Computed values

Task: estimate the HSE result for Mg4Al3Ru(HPO4)4(PO4)4·8H2O [P1].
Answer: calculated energy band gap 2.8 eV

Q: What does DD-r²SCANH with spin-orbit coupling give for HfSn2O6 [Pbcn]?
A: The calculated energy band gap is 5.3 eV.

Q: What does RPBE give for a ThCr2Si2-type SrCo2Si2(001) slab?
A: The ΔE_Cl (RPBE) is -2.456 eV.

Q: What does r²SCAN give for a Ba1 O15 Sr4 Ti5(001) slab [P4/mmm]?
A: The surface energy γ is 1.1 J m-2.

Task: estimate the r²SCAN result for the (001) surface of MgCuAg2 [I4/mmm].
Answer: surface energy γ 1.1 J m-2

Task: estimate the r²SCAN result for Ca2In [Pnma].
Answer: shear elastic modulus 18 GPa and Young's modulus (Y) 45 GPa

Task: estimate the HSE result for As1 S5 Te1 [P1].
Answer: calculated energy band gap 2.3 eV

Task: estimate the r²SCAN+rVV10 result for K2 S2 Sn1 [P2_1/c].
Answer: shear elastic modulus 9 GPa and Young's modulus (Y) 24 GPa

Task: estimate the a search for hops corrected in HSE06 (with a learned potential, which alone relaxed some or all structures) result for Ga4 O9 V2 [P-3c1].
Answer: lowest barrier to long-range interstitial H migration with the HSE06 hybrid functional 0.774 eV

Q: What does r²SCAN give for a half-Heusler ZrCoSb(331) slab (nonmagnetic calculation) (remark: may be polar)?
A: The surface energy γ is 2.0 J m-2.

Task: estimate the r²SCAN+rVV10 result for the (110) surface of ScNi [Pm-3m] (no spin).
Answer: work function φ 3.7 eV

Task: estimate the r²SCAN result for Al2 Ca1 O4 [P2_1].
Answer: r2SCAN-calculated ε_inf 2.77